According to DFT-r2SCAN, cubic BaIrSi (space group P2_13) has a volume of 24.4 A^3/atom.